Calculated properties

WC-type tantalum(III) nitride, interstitial H, at the energy minimum of the migration path / RPBE (remark: a doubtful electronic state; not checked against measurements) / minimum principal component of the elastic dipole tensor (positive = expansive): 1.2 eV / P2, elastic dipole tensor eigenvalue with P1 ≤ P2 ≤ P3 (positive for expansion): 6.8 eV / largest principal value of the elastic dipole tensor (positive for lattice expansion): 6.8 eV
HfZrO4 (space group Pc), Ga on Hf's site, net spin 2 μB at charge +1 and 1 μB at charge 0, in a metastable form at charge 0 / r2SCAN (remark: the same atoms are lower as another defect; one charge would lose its carrier to a band; the host also self-traps holes; from an extrapolated curve; such barriers missed their lab check, and real ones can be far lower) / classical hole-capture energy barrier from the crossing of the configuration-coordinate curves, initial charge 0: 0.28 eV / Marcus barrier for hole capture in charge state 0: 0.28 eV
ZrO2, polar orthorhombic phase (Pca21), (001)-oriented film, -3% biaxial strain / r2SCAN+rVV10 / effective coordination number of zirconium: 6.8 / mean bond length of zirconium atoms: 2.122 Å / effective coordination number of oxygen: 3.4 / mean bond length of oxygen atoms: 2.120 Å
gas-phase dissociation [Cu(iPr-amd)]2 → Cu(iPr-amd) + Cu(iPr-amd), iPr-amd: N,N'-diisopropylacetamidinato / r2SCAN-D4//ωB97X-D3(BJ) (remark: not checked against measurements) / bond dissociation energy at 0 K: 4.77 eV
low-density non-crystalline InGaZnO4 (mass density 5.53 g/cm³), O atom (bonded to 1 Ga and 2 Zn; 3.92 Å from the defect) at an O vacancy holding two H (charge 0; as two H on metals; the missing O was bonded to 3 In and 1 Ga; nearest metals Ga at 1.9 Å, In at 2.3 Å, In at 2.4 Å, In at 2.8 Å and In at 3.6 Å) / LAK on r2SCAN geometries (remark: such values missed their lab check; a learned potential made the glass; includes a lasting rearrangement of the glass) / ¹⁷O quadrupole coupling C_Q (eQV_zz/h): 4.14 MHz
indium zinc oxide (amorphous, 1 In per 3 Zn), H atom (neighbours Zn at 1.63 Å (which has 3 O), Zn at 1.86 Å (3 O), In at 2.30 Å (5 O); nearest O at 2.76 and 2.89 Å; H at 1.98 Å) at an O vacancy holding two H (charge +1; as two H on metals; the missing O was bonded to 1 In and 3 Zn; nearest metals Zn at 1.9 Å, Zn at 2.1 Å, Zn at 2.2 Å, In at 2.4 Å and Zn at 3.0 Å) / r2SCAN (remark: a learned potential made the glass; the structure isn't a minimum in HSE06; this form is never the stable one in HSE06) / ¹H a_iso: 202 MHz / ¹H hyperfine interaction along the principal axis of weakest coupling: 200 MHz / second-strongest principal hyperfine coupling to the hydrogen-1 nucleus: 201 MHz / ¹H hyperfine coupling tensor principal component (largest in magnitude): 205 MHz
CH3C(O)O(ads) → CH2C(O)O(ads) + H(ads) on the Ru(0001) surface / rev-vdW-DF2 (remark: not checked against measurements) / surface reaction energy ΔE, each adsorbate in its own cell: 0.03 eV
clean tungsten (110) surface, reaction MoCl4* → MoCl3* + Cl* (further dissociation; following MoCl5 → MoCl4* + Cl*; the grafted Mo is bonded to four W of the surface), cell cross-section 1.13 nm² parallel to the surface / r2SCAN+rVV10 / d(Mo–Cl) at the TS (bond cleaved): 2.90 Å / lower bound on ν‡ (imaginary mode, absolute value): 67 cm-1
AlMe3 adsorbed on amorphous Al2O3 with 7.2 OH per nm², non-dissociative adsorption, θ = 0.90 nm⁻² / ωB97M-V//r2SCAN+rVV10 (remark: not checked against measurements; one small patch, and a learned potential made the glass; counts from the monomer, though the vapour can be largely dimers; the surface is metastable, as it has a lower form; at best metastable, as a reacted form is lower in r2SCAN+rVV10; a bond of the surface opens) / adsorption energy E_ads (negative = exothermic): -1.89 eV
H2O adsorbed on a free monolayer of h-BN, coverage 0.74 per nm², intact / RPA@PBEsol//r2SCAN+rVV10 (remark: not checked against measurements) / adsorption energy E_ads (negative = exothermic): -0.09 eV
SiOₓ glass (x = 1.75, simulated as Si40O70), one Ar atom, bottleneck geometry for a single cell: centre to nearest atom of the empty glass 2.44 Å, ring composition 7 Si and 6 O, shortest guest–glass separation Ar···O 2.71 Å / r2SCAN+rVV10 (remark: the glass is a bond-switching model) / distance covered in the barrier-crossing hop: 5.3 Å / largest net host-atom displacement for the hop across the barrier: 0.2 Å / migration energy Em for that individual jump from its shallower side, computed with coarser settings: 0.72 eV / energy barrier for that single jump from its lower-energy side at coarser settings: 0.84 eV
O vacancy close to the interface between Al2O3 and 4H-SiC(0001), 0.8 Å into the amorphous Al2O3 from interface 1, the Si face, (0001), of 4H-SiC against Al2O3, at a site bonded to 1 Al + 1 Si / TASK (remark: one site in one model; includes a wider rearrangement of the stack; a lower structure may be missing; the same calculation in HSE06 missed its lab check) / effective correlation energy U (negative for negative-U behavior), charge state +1: 0.03 eV
elementary step SiI2* + * → SiI* + I* on tetragonal MoSi2(112) with Si termination / r2SCAN+rVV10//rev-vdW-DF2 (remark: the same calculation in rev-vdW-DF2 missed its lab check) / transition-state energy referenced to the vapor-phase reactant: -2.65 eV
one Ag atom filling a monovacancy 2.3 Å beneath the Pt(111) surface / RPBE on rescaled rev-vdW-DF2 geometries (remark: the same calculation in rev-vdW-DF2 missed its lab check on pure metals) / substitution energy E_sub (Ag on the Pt site, elemental solid reference states): 0.01 eV / seg. energy (ref. like site at depth 4.6 Å, negative favors this site): -0.15 eV
yttrium-doped Hf0.5Zr0.5O2, monoclinic P21/c polymorph, 12.5% cation-site substitution, 3.12% of O sites vacant as compensation, stress-free, Hf14Zr14Y4O62 SQS supercell, one configuration / r2SCAN (remark: not checked against measurements) / average ion-clamped dielectric constant ε∞: 4.55
polar orthorhombic (Pca21) ZrO2 with Zn on 3.12% of the cation sites and compensating vacancies on 1.56% of the O sites, zero external stress, one Zr31ZnO63 SQS supercell, one domain, index 1 for the long axis and 3 for the polar axis, pointing along P relative to fluorite / HSE06 (remark: not checked against measurements) / d33: -1.1 pm/V / d31: -4.4 pm/V / d32: -2.8 pm/V / d15: -3.9 pm/V / d24: 7.4 pm/V / d33,f piezo coefficient of a clamped thin film (c-axis direction): -3.17 pm/V
an isolated pair of neutral Na and Ba atoms, lowest electronic state found, classical scattering by the repulsive part of the potential, Ba striking Na at rest, by laboratory energy / scalar-relativistic r2SCAN (remark: not checked against measurements) / nuclear stopping cross section at 697 eV: 681 eV Å² / nuclear stopping cross section at 2092 eV: 1160 eV Å² / nuclear stopping cross section at 6973 eV: 1940 eV Å² / nuclear stopping cross section at 20920 eV: 2720 eV Å²
gas-phase reaction P(SiH3)3 → P(SiH3)2 + SiH3 / a collision-limit estimate on r2SCAN-D4//PBE0-D3(BJ) (remark: not checked against measurements) / log10(k∞,max/s⁻¹) at 200 °C: -13.1 / log10(k∞,max/s⁻¹) at 300 °C: -7.6 / log10(k∞,max/s⁻¹) at 400 °C: -3.7
gas-phase reaction Hf(CH3)2Cp2 + SiH(NH2)3 → HfH(CH3)Cp2 + Si(CH3)(NH2)3, second reactant: a molecular model of a hydride on nitride; surface modeled: silicon nitride / transition-state theory with Eckart tunneling on r2SCAN-D4//ωB97X-D3(BJ) (remark: not checked against measurements) / decadic logarithm of the reaction rate constant in cm³ per molecule per second at 100 °C in the high-pressure limit: -27.3 / decadic logarithm of the reaction rate constant in cm³ per molecule per second at 200 °C in the high-pressure limit: -25.2 / decadic logarithm of the reaction rate constant in cm³ per molecule per second at 300 °C in the high-pressure limit: -23.8 / decadic logarithm of the reaction rate constant in cm³ per molecule per second at 400 °C in the high-pressure limit: -22.9
gas-phase ion-pair formation e⁻ + SiEtF3 → SiF3⁻ + C2H5⁺ + e⁻ / CCSD(T)//ωB97X-D3(BJ) (remark: not checked against measurements) / 0 K thermochemical limit for the reaction: 9.90 eV
process CH3C(O)OOH + GeH(SiH3)3 → CH3COOH + Ge(OH)(SiH3)3 in the aqueous phase, 1 M undissociated species in pure water, implicit solvent only / LC-ωPBE-D3(BJ)/SMD//B3LYP-D4 (remark: checked against only a few measurements) / Gibbs free energy of reaction at 25 °C: -344.6 kJ/mol
non-crystalline HfO2 layer over a non-crystalline InGaZnO4 underlayer, O atom (bonded to 3 Hf at 2.06 to 2.24 Å; 1.9 Å into the amorphous HfO2 from the interface) in a stack / PBEsol ΔSCF on HSE06 geometries (remark: atoms' shifts narrowly missed their lab check; one small model of the interface; the band offset between the layers probably has the wrong sign) / O 1s CLS vs. mean BE inside a-InGaZnO4: -0.37 eV / O 1s BE shift due to initial-state effects, relative to the average BE inside the a-InGaZnO4 layer: -0.50 eV / O 1s binding-energy shift due to final-state effects (reference: average line inside the amorphous InGaZnO4 film): 0.13 eV
rutile-phase TiO2 containing 2 Sb in place of Ti and 2 N in place of O per 8 formula units, most stable arrangement identified, unstressed, Imm2 (No. 44) / r2SCAN+rVV10 (remark: not checked against measurements) / Sb effective coordination number: 6 / maximum Sb displacement from the ideal position: 0.01 Å / maximum O displacement from the ideal position: 0.07 Å / maximum N displacement from the ideal position: 0.03 Å
interstitial O near the interface of HfO2/SiO2 on Si(110), 0.7 Å into the amorphous SiO2 from interface 3, the second interface of SiO2 with HfO2, bonded to 1 Hf + 1 O at charge 0, bonded to 3 Hf at charge -2, Fermi level at the VBM of Si, against O2 molecules / r2SCAN (remark: one site in one model; the defect moves or rebonds away from this site; its depth differs with its charge; not checked against measurements) / E_form(q = -2): -1.52 eV